Compound	Space group	System	Theory	Mean atomic volume [A^3/atom]
orthorhombic Cs2PbCdBr6	Pmm2, orthorhombic	-1.2% uniaxial strain parallel to [010]	PET-OMAD-S (machine-learned potential)	36.8